Computed values

At the r2SCAN level, Ra3In2O5Cl2 (I4/mmm) shows an rms vibrational amplitude of chlorine in the c direction at 298 K of 0.129 Å and a Cl RMS displacement ⊥ c at 298 K of 0.106 Å.
At the r2SCAN level, orthorhombic yttrium tungstate shows a ν of the strongest IR band of 836 cm^-1, an intensity of the strongest IR band of 3643 km/mol, an IR intensity summed over all modes of 14313 km/mol and a highest LO frequency of the IR-active modes of 1008 cm^-1.
According to r2SCAN, SrMgGe (Pnma) (calculated at 600 K) has a lattice heat conductivity of 1.6 W/m-K, a κ_lat without phonon-isotope scattering of 1.6 W/m-K, a lattice thermal conductivity at a grain size of 100 nm of 1.4 W/m-K, a lattice thermal diffusivity of 1.0 mm²/s, a CV/V of 1.59 MJ/(m³ K) and a heat-capacity-weighted anharmonic phonon linewidth as a percentage of frequency of 3.3.
According to r2SCAN, LaCrOS2 (Pnma) has a linear thermal expansion coefficient αa at 300 K of 9.4 ppm/°C, a b-axis CTE at 300 K of 9.3 ppm/°C and a c-axis CTE at 300 K of 10.6 ppm/°C.
At the r2SCAN+U level, MnTa2O6 (Pbcn) (at 300 K) shows a lattice heat conductivity of 5.5 W/m-K, a κ_lat without phonon-isotope scattering of 5.5 W/m-K, a lattice thermal conductivity at a grain size of 100 nm of 3.8 W/m-K, a lattice thermal diffusivity of 2.1 mm²/s, a CV/V of 2.65 MJ/(m³ K) and a heat-capacity-weighted anharmonic phonon linewidth as a percentage of frequency of 1.6.
At the r2SCAN+rVV10 level, Sr3Si2P4 (C2/c) (calculated at 300 K) shows a κph ∥ a of 3.7 W/m-K, a lattice thermal conductivity κl in the b direction of 3.4 W/m-K and a lattice part of the thermal conductivity along c of 3.7 W/m-K.
At the r2SCAN level, CsTaWO6 (Imma) (remark: has imaginary modes) shows a largest imaginary phonon frequency of -152 cm^-1 and a frequency of the highest phonon mode of 959 cm^-1.
At the r2SCAN+SOC level, electrons in the conduction band of SnP3O9 (P312) shows a Seebeck coefficient at 600 K and a carrier concentration of 1e+18 cm⁻³ of -611 uV/K, a Seebeck coefficient at 600 K and a carrier concentration of 1e+19 cm⁻³ of -413 uV/K, a Seebeck coefficient at 600 K and a carrier concentration of 1e+20 cm⁻³ of -220 uV/K and a Seebeck coefficient at 600 K and a carrier concentration of 1e+21 cm⁻³ of -43 uV/K.
At the r2SCAN level, BaAg2O4 (I41/a) shows an ε(0) of 11.
According to r2SCAN+rVV10, Sr2MnAs2 (Ibam) has a phonon free energy at 50 K of 24 meV/atom, a phonon free energy at 100 K of 19 meV/atom, a phonon free energy at 200 K of -4 meV/atom, a phonon free energy at 298 K of -39 meV/atom, a phonon free energy at 600 K of -189 meV/atom and a phonon free energy at 1000 K of -448 meV/atom.
At the r2SCAN level, tantalum mononitride (P-62m) (calculated at 300 K) shows a median phonon group velocity (heat-carrying modes, minimum-κ direction) of 1.6 km/s and a τ_median of heat carriers along the axis of smallest κ of 140 ps.
At the HSE06+SOC level, holes in ilmenite-type MgSnO3 (R-3) shows a Seebeck coefficient at 900 K and a carrier concentration of 1e+18 cm⁻³ of 884 uV/K, a Seebeck coefficient at 900 K and a carrier concentration of 1e+19 cm⁻³ of 685 uV/K, a Seebeck coefficient at 900 K and a carrier concentration of 1e+20 cm⁻³ of 487 uV/K and a Seebeck coefficient at 900 K and a carrier concentration of 1e+21 cm⁻³ of 290 uV/K.
At the r2SCAN+rVV10 and r2SCAN level, Cs2Te2 (Pbam) shows an electron polaron coupling constant α of 2.97, a polaronic binding energy of a conduction electron of 33 meV, an effective mass of the electron polaron of 2.4 m₀, a hole Fröhlich parameter αh of 2.33, a hole-polaron binding energy Eb of 26 meV and a hole-polaron mass m_pol of 1.2 m₀.
According to r2SCAN, iron monoaluminide (P4/mmm) (calculated at 300 K) has a phonon frequency below which 50% of the heat is carried of 121 cm^-1 and a phonon frequency below which 90% of the heat is carried of 305 cm^-1.
At the r2SCAN and r2SCAN+rVV10 level, CsTmZnSe3 (Cmcm) shows an ε∞ of 5.05, an ionic contribution to the dielectric constant of 5.22, a refractive index (RI) of 2.25, a n_max − n_min of 0.300, a sub-bandgap reflectance of 0.147 and an electronic polarizability of 23.8 Å³ per formula unit.
At the r2SCAN level, CaCr2Se4 (P2/m) (at 300 K) shows a lattice heat conductivity of 6.8 W/m-K, a κ_lat without phonon-isotope scattering of 7.0 W/m-K, a lattice thermal conductivity at a grain size of 100 nm of 5.0 W/m-K, a lattice thermal diffusivity of 4.0 mm²/s, a CV/V of 1.70 MJ/(m³ K) and a heat-capacity-weighted anharmonic phonon linewidth as a percentage of frequency of 0.98.